First-principles data

Compound & Symmetry & Case & Theory & Remark & Result & observed \\
\hline
PtGe (platinum monogermanide) & R-3m & - & optB88-vdW & - & theoretical band gap 0.00 eV & PtGe (B31, Pnma): band gap = 0 eV (a metal, no gap) \\
WHf3S8 & P-6m2 & - & r²SCAN-L & - & density of states within about 0.4 eV of the Fermi level 0.241 states/eV per atom & - \\
Al1 Be1 Ga1 Se4 & I-4 & +1.6% equibiaxial strain in (001) & PET-OMAD-S (machine-learned potential) & without LO-TO splitting & highest zone-center phonon 488 cm-1 & - \\
I2 Mg2 Se1 & P-3m1 & - & PET-OMAD-S+D3(BJ) (machine-learned potential) & - & bulk modulus 36 GPa & - \\
Al1 Mo2 Ti1 & F-43m & - & LDA & - & volume 14.9 Å³/atom & - \\
ordered Ba$_{0.8}$Ca$_{0.2}$S & R-3m & - & MACE-MPA-0 (machine-learned potential) & - & formation energy -2.07 eV/atom & - \\
C1 Ni3 Zn1 & Pm-3m & +1.6% biaxial strain in (001), no Poisson relaxation & HSE & without LO-TO splitting & highest zone-center phonon 551 cm-1 & - \\
Mo5 Ta1 & P4/mmm & - & GGA-PBEsol & - & theoretical band gap 0.00 eV & - \\
Cl5 Nb1 Rb2 Se1 & I4mm & - & LDA & - & hole mass (harmonic mean over directions) 1.359 m_e & - \\
C1 Ge3 Pb4 & P-4m2 & -3% equibiaxial strain in (001) & HSEsol & - & volume 26.4 Å³/atom & - \\
Ge1 Hg3 S4 & P1 & - & r²SCAN+D3(BJ) & - & shear modulus (Hill average) 19.06 GPa; Young's modulus (Hill average) 49.80 GPa; Poisson's ratio (Hill average) 0.306 & - \\
Cs2CaI2Cl2 & I4/mmm & - & GGA-PBEsol & - & hole mass (harmonic mean over directions) 1.202 m_e; highest zone-centre vibration of the computed cell 255.5 cm⁻¹ & - \\